Calculated properties

Calculations on an O atom (bonded to 3 In and 1 Zn; to 3 In without the defect; 2.52 Å from the defect) at an O vacancy (charge +2; the missing O was bonded to 3 In and 1 Zn; nearest metals Zn at 2.1 Å, In at 2.5 Å, In at 2.8 Å, In at 2.9 Å and Zn at 3.2 Å) in In-Ga-Zn oxide (amorphous, 5:1:3 metal atomic ratio) with LAK on r²SCAN geometries (remark: such values missed their lab check; a learned potential made the glass; includes a lasting rearrangement of the glass) yield a ¹⁷O NMR quadrupolar coupling parameter C_Q of 3.00 MHz.
Calculations on a free-standing (100) film of 2 cation layers cut from cubic (Fm-3m) HfO2 (bare, held to its symmetry) with LDA on r²SCAN+rVV10 geometries (remark: not checked against measurements; keeps its phase only while its symmetry is held) yield a surface energy σ (mean of both faces) of 3.27 J m-2, an energy with respect to the bulk monoclinic (P21/c) phase of 2758.4 meV per cation and an abs. face-to-face vacuum-level offset of 0.00 eV.
Calculations on an O atom (bonded to 3 In at 2.09 to 2.22 Å) in amorphous In2O3 (defect-free, quenched sample 1) with HSE06 on r²SCAN geometries (remark: such values missed their lab check; a learned potential made the glass) yield a ¹⁷O NMR quadrupolar coupling parameter C_Q of -3.20 MHz.
With r²SCAN+rVV10, we obtain for the reaction S (adatom) + Si (top layer) → S (top layer) + Si (adatom) (an adatom's exchange into the top layer) on adsorbate-free Si(001)-(2×1) strained biaxially by −3.0% in the surface plane (surface supercell of 2.22 nm²) a zero-point energy difference between transition state and initial state of -0.04 eV and a ZPE correction to the reaction energy of -0.03 eV.
Calculations on the reaction RuOF4* → RuOF3* + F* on Ru(0001) with rev-vdW-DF2 yield a breaking Ru-F bond distance at the TS of 2.35 Å, a rigid-slab imaginary frequency at the first-order saddle point, given as a positive number of 92 cm⁻¹, a net adsorbate charge at the transition state from Bader analysis of -1.64 e and a ZPE correction to the forward barrier of -0.02 eV.
Calculations on Ti on Si's site in β-Si3N4 (P63/m) (charge -2, spin 1, about Cs symmetry, nucleus: Si with 4 N at 1.65 to 1.77 Å, 2.82 Å from the atom with the most spin) with r²SCAN on HSE06 geometries yield a ∫(ρ↑ − ρ↓) dV over the atom's Voronoi cell of 0.027 electrons.
Calculations on La2Ni5B4 (C2/m) (r2SCAN structure, axes b < c < a) with r²SCAN with spin–orbit coupling + Boltzmann transport with a constant mean free path (remark: the same calculation in r2SCAN missed its lab check; so anisotropic that a polycrystal's value can lie far from the mean) yield a directional mean of the ordinary Hall coefficient for ωcτ ≪ 1 at 295 K (RH < 0 for electrons) of -0.264 ×10⁻¹⁰ m³/C.
With HSE06-D3//r²SCAN+rVV10, we obtain for propene adsorbed on α-cristobalite SiO2(101) with 4.9 single silanols per nm² (molecularly adsorbed at 0.61 per nm²) (remark: the same calculation in r2SCAN+rVV10 missed its lab check) a ΔE_ads (negative means binding) of -0.49 eV.